Calculated properties

Tl4Ca3O9 in Cm
functional: r2SCAN0
remark: without LO-TO splitting
top zone-centre optical mode: 626 cm-1

Ag2MgSiTe4 in I-42m
functional: r2SCAN+rVV10
B0: 46 GPa

AgGaSnS4 in I-4
functional: r²SCAN
phononic thermal conductivity κph parallel to the crystallographic a axis at 300 K from the BTE at the r2SCAN level: 2.49 W/(m·K)
r2SCAN lattice thermal conductivity κL in the b direction at 300 K from the phonon Boltzmann equation: 2.49 W/(m·K)
r2SCAN BTE lattice thermal conductivity along c at 300 K: 2.62 W/(m·K)
phonon mean free path at 50% cumulative lattice thermal conductivity at 300 K (BTE, r2SCAN): 56.0 nm
isotopically pure average lattice thermal conductivity at 300 K (r2SCAN, BTE): 2.55 W/(m·K)
four-phonon scattering fraction for heat-carrying modes at 300 K from the Boltzmann transport equation with r2SCAN: 22.9 %

Sc3Zr2Si3 in P63/mcm
functional: r²SCAN
formation energy per atom: -0.79 eV/atom

Sr3Ag2 in R-3
functional: r²SCAN
B0: 23 GPa

SrCaCu2O4 in P4/mmm
functional: r2SCAN+U
magnetization M: 0.00 μB/atom

Nb8Os in I4/mmm
functional: r²SCAN
formation energy per atom: -0.14 eV/atom

Cu3In2GaSe6 in C2
functional: r²SCAN
magnetization M: 0.00 μB/atom